Calculated properties

[DFT-PBEsol] AlB2-type niobium diboride (P6/mmm, hexagonal): density of states within about 0.4 eV of the Fermi energy = 0.338 states/eV per atom
[DFT-PBEsol] VAgAl2 (P4/mmm, tetragonal): elastic tensor component C13 = 96.02 GPa, elastic tensor component C33 = 173.3 GPa, elastic tensor component C44 = 62.11 GPa, Poisson's ratio (Voigt–Reuss–Hill average) = 0.308, polycrystalline longitudinal sound velocity = 5.907 km s⁻¹, S-wave velocity of the polycrystalline material = 3.112 km s⁻¹
[DFT (LDA)] AuSn (Pnma), (100) surface, 17.3 Å film (remark: doubtful: it includes the strain energy of another functional's geometry): surface energy σ = 0.88 J m⁻²
[DFT-r2SCAN] EuGa4 (I4/mmm, tetragonal), (100) surface, slab thickness = 6.5 Å: largest local spin magnetic moment μ_spin = 6.940 μB